First-principles data

r2SCAN run on monoclinic hafnium(IV) oxide (P2_1/c, no. 14), Hf self-interstitial, spin magnetic moments of 0 and 1 μB in charge states 0 and -1, respectively (remark: such energies were too low in their lab check) finished: vertical optical transition energy for electron ionization at q = -1 = 0.83 eV